First-principles data

At the PET-OMAD-S (machine-learned potential) level, Cu3SrZn2 (space group P6/mmm, hexagonal) shows a formation energy of -0.13 eV/atom.